Computed values

| Compound | Space group | Functional | Result |
|---|---|---|---|
| Co2Ge3O8 | C2/m | r2SCAN+U shifted to the HSE06 gap | energy at which direct absorption first reaches 1 per micrometre 4.53 eV; theoretical absorption threshold measured from the band-gap energy 0.80 eV; energy at which direct absorption first reaches 10 per micrometre 5.55 eV; direct-transition absorption coefficient α(589 nm) 0.00 per μm; ideal solar cell efficiency for a 0.5 μm thick absorber with direct absorption only 0.0 % |
| monoclinic AgCrZrS4 | Cm | r2SCAN | effective mass of electrons 0.80 mₑ |
| orthorhombic CaMg5In2 | Immm | r2SCAN | ΔH_f -0.19 eV per atom |
| orthorhombic Pd8AgSi2 | Immm | r2SCAN | average Bader volume per Pd atom 15.8 Å³; average Bader volume per Ag atom 14.8 Å³; average Bader volume per Si atom 11.0 Å³ |
| monoclinic KCrHfS4 | P2/m | r2SCAN | electron DOS mass m_de 2.5 mₑ; electron effective density of states (Nc) at 300 K 9.9e+19 per cm³; energy separation to the next conduction band of the same spin 0.04 eV; effective mass of a hole (m*_h) 0.84 mₑ; hole density-of-states effective mass 1.9 mₑ; valence band effective density of states N_v at 300 K 6.6e+19 per cm³ |
| hexagonal TmCo3B2 | P6/mmm | r2SCAN | Fermi-level density of states 0.34 per eV per atom |
| tetragonal Ba2CuIrO6 | I4/m | r2SCAN | ΔH_f -1.79 eV per atom |
| trigonal Ca6Sn2O | P-3m1 | r2SCAN | first-order pressure coefficient of the electronic gap -14.3 meV/GPa; theoretical change in band gap per unit volumetric strain 0.59 eV; theoretical direct band gap deformation potential ∂E_g,dir/∂ln V 0.51 eV; modulus of hydrostatic compression 41.3 GPa |
| monoclinic Cs3Ac2NpSe6 | C2/m | r2SCAN+rVV10 shifted to the HSE06 gap | RI (λ = 589 nm, ⊥ ab plane) 2.20; index of refraction at 589 nm along a principal axis tilted 28° from b 2.31; refractive index n at 28° from [100] (λ = 589 nm) 2.38 |
| chalcopyrite MgSnSb2 | - | r2SCAN+rVV10 | theoretical band gap 0.80 eV |
| rhombohedral BaNiGa2 | R-3m | r2SCAN | shear modulus G 30.4 GPa; Young's modulus of elasticity 77.9 GPa; Poisson's ratio (μ) 0.28; crystallographic density D_x 6.15 g/cm3; modulus of hydrostatic compression 58.9 GPa; universal elastic anisotropy (A_U) 1.3 |
| triclinic Co(C2H8N2)(C2O4) | P-1 | r2SCAN+rVV10 | elastic tensor component C44 11.2 GPa; elastic tensor component C55 41.2 GPa; elastic tensor component C66 16.1 GPa; elastic tensor component C14 -10.0 GPa; elastic tensor component C15 9.2 GPa; elastic tensor component C16 -7.9 GPa |
| V2Pd9Sn | P4/mmm | r2SCAN | Bader partial charge averaged over V sites 1.28 e; Bader partial charge averaged over Pd sites -0.38 e; Bader partial charge averaged over Sn sites 0.86 e |
| ZrNbAl6 | P4/mmm | r2SCAN | shear modulus G 105 GPa; Young's modulus of elasticity 245 GPa; Poisson's ratio (μ) 0.17; crystallographic density D_x 4.33 g/cm3; modulus of hydrostatic compression 122 GPa; universal elastic anisotropy (A_U) 0.31 |
| orthorhombic BaPmAgTe3 | Cmcm | r2SCAN+rVV10 | effective mass of electrons 0.58 mₑ |
| monoclinic LiMnInBr4 | P21/m | r2SCAN+U+rVV10 | minimum manganese–bromine bond distance d_min 2.50 Å; minimum lithium–bromine bond distance d_min 2.52 Å; minimum indium–bromine bond distance d_min 3.25 Å |